- Au3InAl in P21/m, (010) surface, 8.5 Å film: PET-MAD-S 1.6 (machine-learned potential) γ$_{surf}$ 0.85 J/m²
- BaNi2Ga2 in I4/mmm, (100) surface, 8.3 Å film: r²SCAN γ$_{surf}$ 0.90 J/m²
- SrMg$_{4}$Ga$_{2}$ intermetallic in No. 65, (100) slab, 4.5 Å thin film: optB88-vdW (remark: doubtful: it includes the strain energy of another functional's geometry) γ$_{surf}$ 0.83 J/m²
- PdGaAl intermetallic in No. 107, (100) slab, 8.3 Å thin film: GGA-PBEsol γ$_{surf}$ 1.23 J/m²
- HfNbAg in P4/nmm, (100) surface, 8.5 Å film: HSE06 (remark: doubtful: it includes the strain energy of another functional's geometry) γ$_{surf}$ 1.95 J/m²
- Ba$_{3}$MgAg$_{2}$ intermetallic in No. 123, (110) slab, 5.7 Å thin film: HISS (remark: doubtful: it includes the strain energy of another functional's geometry) γ$_{surf}$ 0.34 J/m²
- TaRuGe (tantalum ruthenium germanide) in No. 187, (11$\bar{2}$0) slab, 6.4 Å thin film: GGA-PBEsol γ$_{surf}$ 2.49 J/m²
- Sr$_{2}$SbBr(101) slab in No. 141, 11.6 Å thin film: PET-MAD-S 1.6 (machine-learned potential) γ$_{surf}$ 0.38 J/m²
- ZrPt6Zn5 in Cmmm, (010) surface, 12.0 Å film: r2SCAN+SOC (remark: doubtful: it includes the strain energy of another functional's geometry) γ$_{surf}$ 1.80 J/m²
- PdAu3Cu2In3 in P-62m, (10-10) surface, 13.2 Å film: GGA-PBEsol γ$_{surf}$ 1.09 J/m²
- YAu$_{2}$ intermetallic in No. 139, (001) slab, 4.5 Å thin film: LDA (remark: doubtful: it includes the strain energy of another functional's geometry) γ$_{surf}$ 1.48 J/m²
- BeZn$_{2}$STe$_{2}$(10$\bar{1}$0) slab in No. 186, 3.5 Å thin film: GGA-PBEsol γ$_{surf}$ 0.27 J/m²
- trirutile-type MgBi$_{2}$O$_{6}$(001) slab, 4.9 Å thin film: PBEsol+D3(BJ) γ$_{surf}$ 2.07 J/m²
- trigonal Na$_{3}$InCl$_{6}$(0001) slab, 12.4 Å thin film: HSE12s (remark: doubtful: it includes the strain energy of another functional's geometry) γ$_{surf}$ 0.09 J/m²
- NbMoN (niobium molybdenum nitride) in No. 156, (11$\bar{2}$0) slab, 6.2 Å thin film: MACE-MPA-0 (machine-learned potential) γ$_{surf}$ 2.12 J/m²
- LiMgBN$_{2}$(100) slab in No. 119, 7.6 Å thin film: revTPSS (remark: doubtful: it includes the strain energy of another functional's geometry) γ$_{surf}$ 0.70 J/m²
- plutonium oxyfluoride(100) slab in No. 129, 3.9 Å thin film: GGA-PBEsol γ$_{surf}$ 0.79 J/m²
- LaRuGe$_{3}$ (lanthanum ruthenium germanide) in No. 107, (100) slab, 8.8 Å thin film: MACE-MPA-0 (machine-learned potential) γ$_{surf}$ 1.02 J/m²
- YZn$_{3}$ intermetallic in No. 62, (001) slab, 5.0 Å thin film: r²SCAN γ$_{surf}$ 1.29 J/m²
- MoRu2Co in P-6m2, (11-20) surface, 6.7 Å film: r2SCAN+rVV10 γ$_{surf}$ 2.92 J/m²
- Mg$_{3}$Ni$_{2}$In$_{2}$ intermetallic in No. 166, (11$\bar{2}$0) slab, 11.2 Å thin film: PET-OMat-S (machine-learned potential) γ$_{surf}$ 0.88 J/m²
- MgZrSb in P4/nmm, (001) surface, 14.7 Å film: HSE06 (remark: doubtful: it includes the strain energy of another functional's geometry) γ$_{surf}$ 0.63 J/m²
- VMn2As in Fm-3m, (110) surface, 12.0 Å film: PET-OMat-S (machine-learned potential) γ$_{surf}$ 1.73 J/m²
- Zr$_{4}$PtGa intermetallic in No. 97, (100) slab, 13.3 Å thin film: r2SCAN+SOC (remark: doubtful: it includes the strain energy of another functional's geometry) γ$_{surf}$ 2.00 J/m²
- BaSrMgAs2 in Cmc21, (100) surface, 9.0 Å film: HISS+SOC (remark: doubtful: it includes the strain energy of another functional's geometry) γ$_{surf}$ 0.87 J/m²
- Sc$_{6}$PAs$_{5}$(010) slab in No. 12, 17.1 Å thin film: HISS (remark: doubtful: it includes the strain energy of another functional's geometry) γ$_{surf}$ 1.53 J/m²
- Zr$_{2}$AlSi$_{2}$ (zirconium aluminum silicide) in No. 71, (100) slab, 3.9 Å thin film: PET-OMAD-S (machine-learned potential) γ$_{surf}$ 1.82 J/m²
- Ti$_{3}$Zn$_{2}$Ga intermetallic in No. 123, (110) slab, 7.9 Å thin film: LDA (remark: doubtful: it includes the strain energy of another functional's geometry) γ$_{surf}$ 1.97 J/m²
- PdSnS in Pca21, (010) surface, 6.1 Å film: SCAN+rVV10 γ$_{surf}$ 1.20 J/m²
- Mn2Fe3Co2 in C2/m, (110) surface, 7.6 Å film: MACE-MPA-0 (machine-learned potential) γ$_{surf}$ 2.50 J/m²
- LaZrNi$_{2}$Ge$_{2}$ (lanthanum zirconium nickel germanide) in No. 164, (11$\bar{2}$0) slab, 6.3 Å thin film: GGA-PBEsol γ$_{surf}$ 1.77 J/m²
- In$_{3}$Cu$_{2}$Co$_{2}$Sb$_{3}$ (indium copper cobalt antimonide) in No. 156, (11$\bar{2}$0) slab, 6.2 Å thin film: MACE-MPA-0 (machine-learned potential) γ$_{surf}$ 0.60 J/m²